Within DFT (r2SCAN), ZrRh6Ge3P [P-6m2] is found to have a bulk modulus of 218 GPa.